Calculated properties

Q: What does r2SCAN+D3(BJ) give for CdGa2Te4 (R-3m, No. 166)?
A: The lowest Γ-point phonon frequency excluding acoustic modes (imaginary reported as negative) is 16.43 cm-1.

Q: What does MACE-MPA-0 (machine-learned potential) give for ZrRhNiZn (F-43m, No. 216) (remark: doubtful: the cell is unstable against strain in DFT)?
A: The elastic stiffness constant C11 is 150.1 GPa, the elastic stiffness constant C12 is 155.1 GPa and the elastic stiffness constant C44 is 63.60 GPa.

Task: estimate the HSE result for Li2BaTiO4 (I-42m, No. 121).
Answer: formation energy from the elements -2.7 eV/atom

Task: estimate the GGA-PBEsol result for TlCu2Bi (Pmmn, No. 59).
Answer: N(E) within ~0.2 eV of EF 0.364 states/eV per atom, shear modulus (VRH average) 30.33 GPa, Young's modulus (Voigt–Reuss–Hill average) 80.45 GPa, Voigt-Reuss-Hill Poisson ratio ν_VRH 0.326, polycrystalline P-wave velocity 3.241 km/s and polycrystalline shear wave velocity 1.646 km/s